Calculated properties

An Al atom (in AlClHO; bonded to O and Cl, and to 2 O of the surface) of the adsorbed product of the step O-AlCl2* + H2O → O-AlCl(OH)* + HCl (earlier: AlCl3 monomer binds at O-H and loses Cl as HCl) on α-cristobalite SiO₂(101) slab with single (Q3) silanols at a coverage of 4.9 nm⁻² (adsorbed at an areal density of 0.61/nm²) was studied in r2SCAN+rVV10 (remark: the product may have lower forms), where its bonded Al–O distance equals 1.72 Å, its bonded Al–Cl distance equals 2.12 Å, its shortest adsorbate–surface Al–O distance equals 1.71 Å, its longest Al–O bond length to the surface equals 1.92 Å and its Δz above the uppermost heavy atom of the adsorbate-free surface equals 0.8 Å. The band of the O-H stretch of hydrogen-bonded OH bonded to two Hf (one mode per cell) at the reacting site after the step O-H* + HfCl4 → O-HfCl3* + HCl on hydroxylated monoclinic HfO2(-111), with 2.3 terminal OH and 2.3 bridging OH per nm² (1.3 nm² cell) was studied in GGA-PBEsol (remark: not checked against measurements; the product may have lower forms), where its out-of-plane IR intensity per cell equals 35 km/mol. Within HSE06 on r2SCAN geometries, a Zn atom (bonded to 4 O; to 5 O without the defect; 2.65 Å from the defect) at an O vacancy holding one H (charge +1; as H on metal; the missing O was bonded to 2 Ga and 1 Zn; nearest metals Ga at 1.9 Å, Zn at 2.7 Å, Ga at 3.1 Å, Zn at 3.2 Å and Ga at 3.3 Å) in low-density amorphous InGaZnO₄ (5.24 g/cm³) (remark: such values missed their lab check; a learned potential made the glass) is found to have a nuclear quadrupole coupling constant C_Q of ⁶⁷Zn of 16.0 MHz. Within DD-r2SCAN, B on Si's site next to interstitial Ni in diamond cubic Si in Fd-3m (in its lowest form at each charge) is found to have a P_min (q = 0), lowest principal value of the elastic dipole tensor Pij (P > 0 for expansion) of -9.9 eV, a median of the three elastic dipole tensor eigenvalues for the defect with charge 0 (positive when the crystal tends to expand) of -7.6 eV and a largest principal value of the elastic dipole tensor in charge state 0 (positive for lattice expansion) of -6.1 eV. HfCl4 adsorbed on a full inhibitor layer of methanesulfonic acid (bound by MeSO3H → CH3SO3* + ½ H2; 6.1 per nm²), less one molecule per cell, on clean (110) surface of tungsten (supercell area 1.48 nm², p_gas = 10 Pa) was studied in transition-state theory on r2SCAN+rVV10 (remark: not checked against measurements; with estimated vibrations), where its log10 θ_mol,eq (fractional, non-reactive) at 250 °C equals -2.4. Within RPBE//rev-vdW-DF2, Mo(C₆H₆)₂ adsorbed on the Mo(321) surface (remark: the same calculation in rev-vdW-DF2 missed its lab check on binding energies) is found to have a harmonic ΔG_ads at 200 °C, 10 Pa of -0.96 eV, a harmonic ΔG_ads at 300 °C, 10 Pa of -0.70 eV and a harmonic ΔG_ads at 400 °C, 10 Pa of -0.44 eV. Fe on Al's site in α-Al2O3 in R-3c (charge -2, spin 3/2, about C3 symmetry, nucleus: Al with 6 O at 1.80 to 2.09 Å, 2.76 Å from the atom with the most spin, mean of 3 alike) was studied in HSE (remark: the isotropic part lacks core polarization), where its ²⁷Al isotropic hyperfine coupling constant equals -0.64 MHz and its axial hyperfine coupling constant b of ²⁷Al with A∥ = a + 2b equals 0.89 MHz.